| compound | symmetry | case | method | result |
|---|---|---|---|---|
| corundum (alumina) | - | Mo substitutional on Al (Mo_Al), charge +1, spin 1, about C1 symmetry, nucleus: Al with 6 O at 1.83 to 1.99 Å, 3.54 Å from the atom with the most spin, mean of 2 alike | HSE | ²⁷Al quadrupolar coupling constant 2.80 MHz; asymmetry parameter η 0.85; net unpaired spin inside the atomic Voronoi polyhedron 0.004 electrons; integrated s spin density inside the atomic PAW sphere 0.001 electrons; Np↑ − Np↓ in the atom's PAW sphere 0.002 electrons; d-projected spin magnetization within the atom's PAW sphere 0.001 electrons |
| wurtzite aluminum nitride | P63mc, No. 186 | Mg–H complex (Mg_Al–H_i), charge +1, spin 1/2, about Cs symmetry, nucleus: Al with 4 N at 1.89 Å, 2.9 Å from the atom with the most spin | PBEsol on HSE06 geometries | ²⁷Al quadrupolar coupling constant 1.34 MHz; net unpaired spin inside the atomic Voronoi polyhedron -0.002 electrons |